Computed values

compound  space group  case  method  remark  result
tetragonal aluminium tantalate(110) slab  I41md, no. 109  4.6 Å film  r2SCAN  -  mean nearest-neighbour distance 1.835 angstrom; distance between the top and bottom atomic planes of the slab 4.199 angstrom; minimum atomic pair distance r_min 1.813 angstrom
monoclinic Ru2GeSi(001) slab  P21, no. 4  9.6 Å film  PBE  -  mean nearest-neighbour distance 2.417 angstrom; distance between the top and bottom atomic planes of the slab 8.728 angstrom; minimum atomic pair distance r_min 2.347 angstrom
WMoTe4  Pmn21  sheet, 4 layers  PBE+D3(BJ)  -  mean nearest-neighbour distance 2.741 angstrom; vertical distance between the top and bottom atoms 24.52 angstrom; mean spacing of neighbouring layers 6.790 angstrom
orthorhombic CaTi2O5(010) slab  Pmmn, no. 59  17.6 Å film  PBE  -  mean nearest-neighbour distance 1.883 angstrom; distance between the top and bottom atomic planes of the slab 16.12 angstrom; minimum atomic pair distance r_min 1.710 angstrom
MoNi  -  (101) thin film, about 11 Å thick ({111} on the underlying cubic axes), with Ag for the outermost Ni  PBEsol  -  mean nearest-neighbour distance 2.534 angstrom; vertical distance between the top and bottom atoms 9.941 angstrom; substituent–host nearest-neighbor distance in the film 2.762 angstrom
tetragonal Ga5P4Sb(100) slab  I-4m2, no. 119  5.9 Å film  PBEsol  -  mean nearest-neighbour distance 2.375 angstrom; distance between the top and bottom atomic planes of the slab 4.885 angstrom; minimum atomic pair distance r_min 2.320 angstrom
L12 CoPd3(111) slab  -  8.9 Å film  PBE  -  mean nearest-neighbour distance 2.641 angstrom; distance between the top and bottom atomic planes of the slab 6.731 angstrom; minimum atomic pair distance r_min 2.620 angstrom
tetragonal BaAl4(100) slab  I4/mmm, no. 139  9.1 Å film  PBE  -  mean nearest-neighbour distance 2.862 angstrom; distance between the top and bottom atomic planes of the slab 7.107 angstrom; minimum atomic pair distance r_min 2.673 angstrom
rock salt tantalum monocarbide(110) slab  Fm-3m, no. 225  12.6 Å film  PBEsol  -  mean nearest-neighbour distance 2.169 angstrom; distance between the top and bottom atomic planes of the slab 11.00 angstrom; minimum atomic pair distance r_min 2.084 angstrom
tetragonal Zr2N(001) slab  P42/mnm, no. 136  6.5 Å film  PBEsol  -  mean nearest-neighbour distance 2.134 angstrom; distance between the top and bottom atomic planes of the slab 4.699 angstrom; minimum atomic pair distance r_min 2.041 angstrom
ferroelectric sodium nitrite(110) slab  -  8.9 Å film  r2SCAN  -  mean nearest-neighbour distance 1.544 angstrom; distance between the top and bottom atomic planes of the slab 6.860 angstrom; minimum atomic pair distance r_min 1.257 angstrom
NiAg3  -  (111) film, about 9 Å thick, with Cu for the outermost Ag  PBEsol  -  mean nearest-neighbour distance 2.549 angstrom; vertical distance between the top and bottom atoms 6.349 angstrom; substituent–host nearest-neighbor distance in the film 2.492 angstrom
monoclinic Mg5Cd(010) slab  C2/m, no. 12  4.8 Å film  PBE  -  mean nearest-neighbour distance 3.049 angstrom; distance between the top and bottom atomic planes of the slab 3.060 angstrom; minimum atomic pair distance r_min 3.035 angstrom
Al5GaN6  -  (10-10) thin film, about 9 Å thick ({11-20} on the underlying hexagonal axes), with In for the outermost Al  PBEsol  -  mean nearest-neighbour distance 1.931 angstrom; vertical distance between the top and bottom atoms 8.369 angstrom; substituent–host nearest-neighbor distance in the film 2.118 angstrom
CuAl2-type AgIn2(101) slab  -  11.2 Å film  PBE  -  mean nearest-neighbour distance 2.913 angstrom; distance between the top and bottom atomic planes of the slab 9.721 angstrom; minimum atomic pair distance r_min 2.874 angstrom
orthorhombic TiGaSb(100) slab  Fdd2, no. 43  3.9 Å film  PBEsol  -  mean nearest-neighbour distance 2.606 angstrom; distance between the top and bottom atomic planes of the slab 3.310 angstrom; minimum atomic pair distance r_min 2.485 angstrom
NiAs-type zirconium monotelluride(10-10) slab  -  9.6 Å film  PBEsol  -  mean nearest-neighbour distance 2.800 angstrom; distance between the top and bottom atomic planes of the slab 8.604 angstrom; minimum atomic pair distance r_min 2.720 angstrom
monoclinic NiCuSe2S2(110) slab  P2/m, no. 10  8.7 Å film  PBEsol  -  mean nearest-neighbour distance 2.266 angstrom; distance between the top and bottom atomic planes of the slab 7.156 angstrom; minimum atomic pair distance r_min 2.116 angstrom
Al3BP4  -  two-dimensional crystal  PBEsol  -  mean nearest-neighbour distance 2.057 angstrom; vertical distance between the top and bottom atoms 0.000 angstrom; a-axis lattice constant 7.487 angstrom; mean bond length at the B site for 3-fold coordination 1.922 angstrom; mean bond length at the Al site for 3-fold coordination 2.249 angstrom
rhombohedral zinc silicon nitride(11-20) slab  R3m, no. 160  6.2 Å film  PBE  -  mean nearest-neighbour distance 1.759 angstrom; distance between the top and bottom atomic planes of the slab 5.323 angstrom; minimum atomic pair distance r_min 1.646 angstrom
PtPdGeSi  P21/m  (010) surface, 3.6 Å film  PBE  -  mean nearest-neighbour distance 2.436 angstrom; distance between the top and bottom atomic planes of the slab 2.953 angstrom; minimum atomic pair distance r_min 2.394 angstrom
ZnCd3Se4  I-42m  sheet, 3 layers  PBE+D3(BJ)  -  mean nearest-neighbour distance 2.622 angstrom; vertical distance between the top and bottom atoms 12.59 angstrom; mean spacing of neighbouring layers 4.790 angstrom
TiW4  Fmmm  (010) surface, 9.0 Å film  PBEsol  -  mean nearest-neighbour distance 2.681 angstrom; distance between the top and bottom atomic planes of the slab 6.819 angstrom; minimum atomic pair distance r_min 2.658 angstrom
alpha-beryllia(10-10) slab  -  7.0 Å film  PBEsol  -  mean nearest-neighbour distance 1.567 angstrom; distance between the top and bottom atomic planes of the slab 5.374 angstrom; minimum atomic pair distance r_min 1.504 angstrom
rock salt zirconium monocarbide(001) slab  -  4.7 Å film  PBEsol  -  mean nearest-neighbour distance 2.196 angstrom; distance between the top and bottom atomic planes of the slab 2.198 angstrom; minimum atomic pair distance r_min 2.196 angstrom
monoclinic W3GeSi5(010) slab  Cm, no. 8  6.8 Å film  PBEsol  -  mean nearest-neighbour distance 2.529 angstrom; distance between the top and bottom atomic planes of the slab 5.023 angstrom; minimum atomic pair distance r_min 2.487 angstrom
trigonal Hf2TiCN2(10-10) slab  P-3m1, no. 164  5.5 Å film  PBE  -  mean nearest-neighbour distance 2.033 angstrom; distance between the top and bottom atomic planes of the slab 4.179 angstrom; minimum atomic pair distance r_min 1.925 angstrom
PtGe2  Pnnm  (100) surface, 11.7 Å film  PBE  -  mean nearest-neighbour distance 2.482 angstrom; distance between the top and bottom atomic planes of the slab 10.73 angstrom; minimum atomic pair distance r_min 2.462 angstrom
trigonal Ga2AlN3(11-20) slab  P3m1, no. 156  7.9 Å film  PBEsol  -  mean nearest-neighbour distance 1.871 angstrom; distance between the top and bottom atomic planes of the slab 6.452 angstrom; minimum atomic pair distance r_min 1.795 angstrom
hexagonal Mn3Ir(0001) slab  P63/mmc, no. 194  5.9 Å film  LDA  doubtful  mean nearest-neighbour distance 2.374 angstrom; distance between the top and bottom atomic planes of the slab 3.876 angstrom; minimum atomic pair distance r_min 2.341 angstrom
WC-type tantalum mononitride(11-20) slab  -  5.8 Å film  PBEsol  -  mean nearest-neighbour distance 2.101 angstrom; distance between the top and bottom atomic planes of the slab 4.178 angstrom; minimum atomic pair distance r_min 2.044 angstrom
2H-WS2  P63/mmc  sheet, 3 layers  rev-vdW-DF2  -  mean nearest-neighbour distance 2.417 angstrom; vertical distance between the top and bottom atoms 15.61 angstrom; mean spacing of neighbouring layers 6.226 angstrom